First-principles data

Within r2SCAN, β-Ge₃N₄ (space group P6₃/m) (P63/m starting geometry) (remark: doubtful: it includes the strain energy of another functional's geometry) is found to have a formation energy from the elements of -0.14 eV per atom. Experimentally, Ge3N4 (phase not stated) has a formation enthalpy of -65.3 kJ/mol, or -0.0967 eV/atom (298 K). Within r2SCAN, TiIn (space group Pm-3m) is found to have a formation energy from the elements of -0.10 eV per atom.